Calculated properties

| crystal | case | method | remark | outward E<sub>kin</sub> of F after escape (estimate for 5.287 eV recoil) [eV] | outward E<sub>kin</sub> of F after escape (estimate for 7.117 eV recoil) [eV] |
|---|---|---|---|---|---|
| Mo(110), with half a layer of O in threefold hollows (2×1), then modified (added F: 7.2 per nm²) | recoil ejection of F from the surface, kick along the outward normal to the F atom, which has 3 F-Mo bonds to the surface and lies 0.02 Å below the highest atom, 1.12 nm² cell at 0 K | r2SCAN molecular dynamics | not checked against measurements | 0.20 | 2.08 |